Computed values

BiTa3O9 (space group Pnma); r²SCAN+rVV10; atomic volume 12.0 Å³/atom